First-principles data

crystal & case & method & remark & migration energy for three-dimensional diffusion [eV] \\
\hline
In$_{2}$O$_{3}$ & interstitial Ru (Ru$_\text{i}$) diffusion, bixbyite, q=+2 & r²SCAN & At the highest saddle the closed shell isn't the lowest electronic state; If the spin changes on the way, to 2 unpaired electrons, the barrier in r2SCAN could be as low as 2.16 eV; this method missed its lab check & 2.80 \\